DFT results

crystal; space group; system; method; remark; result
gaseous C2F3Br; -; name: bromotrifluoroethylene; ωB97X-D3(BJ); -; "C-F bond length (min.) 1.316 Å; greatest internuclear distance among the carbon–fluorine bonds 1.333 Å; d(C–C) 1.323 Å; R_C–Br 1.856 Å"
a-HfO2/a-Al2O3 stack; -; "Al atom (bonded to 5 O at 1.81 to 1.98 Å; 5.6 Å into the amorphous Al2O3 from the interface) in a stack"; HSE06 ΔSCF; "atoms' shifts narrowly missed their lab check; one small model of the interface; the frozen core made Al's shifts 12% off in test molecules"; Al 2p CLS vs. mean BE inside a-Al2O3 -0.12 eV
TiO2:Gd (rutile, 2 Gd_Ti + 1 V_O in 16 f.u.); -; lowest-energy configuration found, relaxed to zero stress, space group P1, ideal rutile axes with a ≤ b, single domain at 0 K and constant strain; r²SCAN+rVV10 with PBEsol's Born charges and ε∞; "this method missed its lab check; the rutile cell is partly reconstructed; the rutile cell can't hold a distortion that may lower it; the cell is polar, so this may be a frozen ferroelectric's response; undoped rutile TiO2 comes out much too soft"; "minimum principal static relative permittivity 36.1; second-largest eigenvalue of the total (electronic + ionic) dielectric tensor 78.1; largest principal static dielectric constant 129"
interstitial Rh in fluorinated silica glass (SiOF) containing 7% F; -; charge state -1, EF at midgap, averaged over the lowest-energy site of each cell; DD-PBE0 on r²SCAN geometries; "not checked against measurements; the glass is a bond-switching model"; E_sol vs. isolated Rh atom 2.60 eV
the aqueous cleavage of the Si-O bond of SiF3-OB(OH)3⁻ (a cluster model of borosilicate glass) by water (helped by H3PO4); -; 3 further explicit waters, etchant at 1 mol/L, an alternative to the lowest path found, associative path; r²SCAN-D4/SMD//B3LYP-D4; "this method missed its lab check; rough, as a constrained structure stands in for a saddle"; Gibbs energy of activation at 25 °C taken as the largest increase from the reactants or any preceding minimum 23.2 kJ/mol
an isolated pair of neutral B and Mo atoms; -; lowest electronic state found, relative to the separate atoms; scalar-relativistic r²SCAN; not checked against measurements; "pair interaction energy at an interatomic distance of 0.9 Å 56.80 eV; pair interaction energy at an interatomic distance of 1 Å 32.99 eV; pair interaction energy at an interatomic distance of 1.1 Å 18.90 eV; pair interaction energy at an interatomic distance of 1.2 Å 10.47 eV; pair interaction energy at an interatomic distance of 1.3 Å 5.153 eV; pair interaction energy at an interatomic distance of 1.4 Å 1.817 eV"
reaction [Fe(H2O)6]³⁺ + NH2OH ⇌ [Fe(NH2OH)(H2O)5]³⁺ + H2O in aqueous solution; -; ligand, in any protonation state: hydroxylamine; ωB97M-V/SMD//B3LYP-D4 with 12 explicit outer waters; "this method missed its lab check; the method's mean absolute error on like measurements is 1.8 log units"; "log10 of the association constant at 25 °C 5.0; ΔrG° at 25 °C -28.8 kJ/mol"
gaseous AlH2I; -; name: dihydridoiodoaluminium; PBE0-D3(BJ)//ωB97X-D3(BJ); not checked against measurements; "vertical first electron affinity 0.44 eV; AEA 0.99 eV; VDE (anion) 1.80 eV"
a-SiC:H (42 at.% H, Si40C44H60); -; one CO2 molecule, energetically preferred site in one glass model, centered 2.15 Å from the nearest atom of the unperturbed network, closest approach O–H at 2.11 Å; r²SCAN+rVV10; "not checked against measurements; the glass is a bond-switching model; for the intact gas, which may also react with the glass"; "E(host + dissolved gas) − E(host) − E(free gas) 0.12 eV; ZPE correction to the solution energy 0.04 eV"
amorphous oxide of In and Zn in the atomic ratio 5:1; -; "O atom (bonded to 4 In; 3.04 Å from the defect) at interstitial H (charge -1; as a hydroxyl; nearest metals In at 2.7 Å, In at 2.8 Å, In at 2.8 Å, In at 2.8 Å and In at 2.9 Å)"; HSE06 on r²SCAN geometries; "such values missed their lab check; a learned potential made the glass; metals trap two of the electrons, and in HSE06 such forms are almost never as stable as charge +1; includes a lasting rearrangement of the glass"; electric quadrupole coupling constant C_Q of the O-17 nucleus 1.48 MHz
Si(111), with one H on each top Si atom; -; "band of the antisymmetric deformation of CH3 bonded to N (the higher in wavenumber of 2 such; 3 modes per cell) at the reacting site after the step Si-H* + Hf(NEtMe)4 → Si-Hf(NEtMe)3* + HNEtMe, 1.2 nm² cell"; PBEsol; "not checked against measurements; the product may have lower forms"; surface-normal component of the infrared intensity per cell 20 km/mol
dissociative ionization of gaseous GaF2(NH2) by electron impact to give GaF2 + NH2⁺ + 2 e⁻; -; -; PBE0-D3(BJ)//ωB97X-D3(BJ); not checked against measurements; thermochemical threshold at 0 K 14.67 eV
5-layer stack of WSe2 in AbA CaC BcB CbC BaB stacking; -; stacking written from the bottom layer up, anion sites capitalized; r²SCAN+rVV10; not checked against measurements; "VB edge position at Γ relative to E_vac on the upper side -5.088 eV; projected weight of the highest-energy valence band state on layer 1 from the bottom 13 %; projected weight of the highest-energy valence band state on layer 2 from the bottom 38 %; projected weight of the highest-energy valence band state on layer 3 from the bottom 31 %; projected weight of the highest-energy valence band state on layer 4 from the bottom 15 %; projected weight of the highest-energy valence band state on layer 5 from the bottom 3 %"
polar orthorhombic (Pca21) ZrO2 with Ti on 18.8% of the cation sites; -; stress-free, one quasi-random Zr26Ti6O64 cell, single domain, axis 1 the long one and 3 along the polarization as counted from fluorite; HSE06; not checked against measurements; "elastic constant C44 77 GPa; elastic constant C55 24 GPa; elastic constant C66 84 GPa"
Al3Ni; Pnma; Al_{i} defect, displacing one Ni atom from its lattice site; PBEsol + dilute-defect thermodynamics; not checked against measurements; low-T effective defect formation energy, E_f^eff, for the on-stoichiometry crystal 2.07 eV
the gas-phase ion-pair formation e⁻ + SnMe3(CF3) → SnMe2(CF3)⁺ + CH3⁻ + e⁻; -; -; r²SCAN-D4//ωB97X-D3(BJ); not checked against measurements; thermochemical threshold at 0 K 10.03 eV